First-principles data

tetragonal Ti3Fe2H2 [I4/mmm, No. 139] was studied in r2SCAN meta-GGA, where its formation energy equals -0.33 eV per atom.

tetragonal Na12O5Cl2 [I4/mmm, No. 139] was studied in r2SCAN+rVV10, where its formation energy equals -1.43 eV per atom.